Calculated properties

According to AMSET (on r²SCAN's bands), Ba3(AsO4)2 (R-3m) has a mobility of electrons in the cell of 16.2 cm²/(V s) and a mobility of holes in the cell of 0.6 cm²/(V s).